Computed values

With HSE, we obtain for LiMg₃HgAuAl₂O₈ (P2/m, no. 10) a computed energy band gap of 1.73 eV.
Calculations on Cs2Sn5Si3B16N16F24 (P1) with HSE yield a computed direct band gap of 4.86 eV and a density of 2.80 g/cm^3.
With strained cells' levels (r2SCAN, without spin-orbit coupling), we obtain for HgTe₆ (C2, no. 5) (temperature: 300, bands: hse06, carriers: electrons, doping: 19) an electron deformation potential of 1.7 eV.
With r2SCAN+rVV10, we obtain for NaGeNbO₅ (P2₁/c, no. 14) a density of 4.40 g/cm^3, an energy relative to the most stable decomposition products of 12 meV per atom and a cohesion energy of 5.72 eV/atom.
Calculations on Na₂LiMg₂In₃ (P4̄m2, no. 115) with r²SCAN yield a rigidity modulus of 18 GPa and a Young's modulus E of 46 GPa.
Calculations on ScMoC₂ (P6₃/mmc, no. 194) with isotropic Eliashberg theory in PBEsol yield a Tc (isotropic Migdal–Eliashberg) of 40.7 K.
With r²SCAN, we obtain for NiAg₅Al₂ (P4/mmm, no. 123) a ρph(300 K) along the best-conducting direction (r2SCAN) of 5.94 uOhm cm, a maximum-to-minimum directional resistivity ratio from the r²SCAN functional of 1.14, a phonon-limited resistivity at 77 K from the Ziman formula (r2SCAN) of 1.11 uOhm cm, a r2SCAN relative temperature coefficient of the electron-phonon resistivity, d(ln ρ)/dT, at 300 K of 0.357 % per K, an electron transport lifetime τtr at 300 K (Drude model, r2SCAN) of 16.3 fs and a plasma energy ħω_p (r2SCAN) of 6.96 eV.
Calculations on KNaAl2Te4 (P4/mcc) with r2SCAN+rVV10 yield a rigidity modulus of 15 GPa and a Young's modulus E of 38 GPa.
With Boltzmann transport at a constant relaxation time (r2SCAN's bands fitted to HSE06's, with spin-orbit coupling), we obtain for La₂GeS (I4₁/amd, no. 141) (temperature: 300, bands: hse06, doping: 20) a thermopower at 300 K for electron doping of 10²⁰ cm⁻³ within the constant scattering time approximation of -4 μV K⁻¹, a conductivity effective mass at an electron concentration of 10²⁰ cm⁻³ and 300 K of 0.24 m_e, an n-type Nv*K* at 300 K and a carrier density of 10²⁰ cm⁻³ of 5.4, a p-type Seebeck coefficient S (CRTA, p = 10²⁰ cm⁻³, T = 300 K) of -3 μV K⁻¹, a conductivity effective mass at a hole concentration of 10²⁰ cm⁻³ and 300 K of 0.23 m_e and a Fermi surface complexity factor at 300 K for a hole concentration of 10²⁰ cm⁻³ of 3.8.
With r2SCAN+rVV10, we obtain for Ag2SnCl6 (P-31m) a computed energy band gap of 0.77 eV.
Calculations on CdIn₂SiP₄ (I4̄2m, no. 121) (carriers: electrons) with a model fitted to full electron-phonon transport (PBEsol, on bands fitted to HSE06's) yield an optimized power factor S²σ for electron doping (directional mean, model calibrated on full matrix elements) of 12 μW/(cm K²).
Calculations on NiNb₈PTe₈ (P422, no. 89) with r2SCAN+rVV10 yield a density of 5.84 g/cm^3, an energy relative to the most stable decomposition products of 20 meV per atom, a cohesion energy of 5.21 eV/atom and a total DOS at the Fermi energy of 0.52 per eV per atom.
Calculations on a (101) slab of Hf₂TiNb₃O₉N₃ (P2₁, no. 4) with r²SCAN yield an IP of 6.57 eV.
Calculations on a (101̄2) slab of ordered MgTe₀.₅Se₀.₅ (P6₃/mmc, no. 194) with r2SCAN+rVV10 yield a γ_surf of 0.63 J m⁻².
Experiment gives CuFe2S3 (cubanite, Pnma) a density of 4.11 g/cm³. Calculations on CuFe₂S₃ (Cmc2₁, no. 36) with r²SCAN yield a density of 4.09 g/cm^3, an energy relative to the most stable decomposition products of 46 meV per atom and a cohesion energy of 4.19 eV/atom.
Calculations on O3-NaVS₂ with r2SCAN+rVV10 yield an E_form of -1.34 eV/atom.
With r2SCAN+rVV10, we obtain for a (010) slab of TaAu₂ (Cmcm, no. 63) a WF of 4.82 eV.
Calculations on La2Hf2O5S2 (I4/mmm) (temperature: 300) with Boltzmann equation in PET-MAD, on a structure that the potential relaxed and DFT didn't yield an orientationally averaged κph at T = 300 K from the BTE with MLIP force constants of 8.25 W/m·K, a highest principal lattice thermal conductivity at 300 K from the Peierls–Boltzmann equation with a machine-learned force field of 10.31 W/m·K, a lowest directional lattice thermal conductivity at 300 K from the Boltzmann transport equation with a machine-learning interatomic potential of 4.15 W/m·K, a ratio of maximum to minimum directional lattice thermal conductivity at 300 K from the Boltzmann transport equation with a machine learning interatomic potential of 2.49, a Tr(κL)/3 of the isotope-pure crystal at 300 K from the phonon Boltzmann equation with an ML interatomic potential of 8.28 W/m·K and a mean relative phonon linewidth at 300 K (BTE, machine-learning potential) of 1.80 %.
With r²SCAN, we obtain for LiSc₅Zr₃N₉ (Cm, no. 8) a rigidity modulus of 159 GPa and a Young's modulus E of 381 GPa.
With HSE, we obtain for In₂(PO₄)F (Pna2₁, no. 33) a computed energy band gap of 3.59 eV.
With r²SCAN, we obtain for AgZn₂InSe₄ (I4̄, no. 82) a magnetic moment of 0.00 Bohr magnetons per atom.
Calculations on Pb₃BiAuS₅ (R3m, no. 160) with rev-vdW-DF2 yield a magnetic moment of 0.00 Bohr magnetons per atom.
Calculations on AgPb2Zn2GaW2O12 (I41/acd) with r2SCAN+U yield a computed direct band gap of 2.14 eV.
Calculations on YHfZr₄GeNbO₁₆ (P4̄2m, no. 111) with r²SCAN yield an incompressibility of 192 GPa.